Calculated properties

## Pd3B2 in R-3c, no. 167
r²SCAN results
volume: 11.9 Å³/atom

## YRuO3 in Pnma, no. 62, (0 0 1) surface, 5.1 Å slab
HSE06 results
ionization energy: 5.61 eV

## SrLaAgSe3 in P21/m, no. 11, (1 0 0) surface, 22.9 Å slab
HSE06 results
calculated band gap: 1.91 eV

## aluminium nitride (AlN) in F-43m, no. 216, chromium-on-aluminum substitution, 1-in-27 replacement
HSE06 results
calculated widest gap near the Fermi level: 1.626 eV
calculated gap between filled and empty levels: 1.289 eV
net spin moment of the cell: 3 μB
largest spin moment on one atom: 2.745 μB
expt.: undoped AlN (zinc blende, F-43m): band gap = 5.34 eV (indirect)

## ZrTiSe2Te2 in Pm, no. 6, nanosheet, 1L
vdW-DF2 results
work function: 5.30 eV

## Cd2Zn2S3Te in R3m, no. 160, (11-20) surface, 6.1 Å slab
r²SCAN results
surface energy: 0.29 J/m2

## LaInO in P4/nmm
MACE-MPA-0 (machine-learned potential) results
volume: 23.8 Å³/atom

## Nb6RuIn in Pm-3, no. 200, iridium-on-ruthenium substitution, 1-in-4 replacement
r²SCAN results
substitution energy: -0.89 eV

## 4H-carborundum, selenium-on-silicon substitution (site 2 of 2), 1-in-16 replacement
LDA results
remark: doubtful: it includes the strain energy of another functional's geometry
substitution energy: 6.47 eV

## MgMo3S4 in P-1
DD-RSH-CAM results
calculated widest gap near the Fermi level: 1.877 eV
calculated gap between filled and empty levels: 1.877 eV

## ScIn2GaN4 in C2/m, no. 12, (0 1 0) surface, 8.0 Å slab
r²SCAN results
mean distance to the nearest neighbour: 2.128 Å
distance between the film's outermost nuclei: 6.473 Å
shortest distance between two atoms: 2.007 Å

## CoAg2Cu3 in P-3m1, no. 164, (10-10) surface, 4.6 Å slab
HSE06 results
remark: doubtful: the cells may be in different spin or electronic states, so their differences needn't come from the stated change
net magnetic moment: 0.34 μB/atom